CaNbO3 (space group R3c), (11-20) surface, 8.3 Å film | DFT (r2SCAN) | work function Φ: 3.02 eV
(110) MgPtIn surface (space group F-43m), film thickness 8.9 Å | DFT (r2SCAN) | work function Φ: 4.06 eV
Ta2WTiC4, (100) surface slab, ≈9-Å-thick layer | MS-B86bl | work function Φ: 3.47 eV
(110) AgAl3 surface (space group P4/nmm), film thickness 10.2 Å | hybrid DFT (HSE06) | work function Φ: 4.43 eV
NbMoSe4, two-dimensional crystal | optB88-vdW | work function Φ: 5.61 eV
RhPtNiGa (space group F-43m), (110) surface, 8.4 Å film | DFT (LDA) | work function Φ: 5.28 eV
(11-20) La2YSc surface (space group R3m), film thickness 3.5 Å | BLYP | work function Φ: 1.58 eV
(100) SrCuGaSi2 surface (space group I-4m2), film thickness 8.5 Å | mBEEF | work function Φ: 3.70 eV
(110) CoNiCu3Al5 surface (space group P4mm), film thickness 6.2 Å | DFT (LDA) | work function Φ: 4.89 eV
(10-10) Y2RuIn3 surface (space group P63/mmc), film thickness 5.0 Å | DFT (LDA) | work function Φ: 3.55 eV
Ta4FeRh (space group P4/mcc), (101) surface, 3.9 Å film | hybrid DFT (HSE06) | work function Φ: 4.18 eV
(11-20) SrMg2Zn2In2 surface (space group R-3m), film thickness 9.2 Å | hybrid DFT (HSE06) | work function Φ: 3.75 eV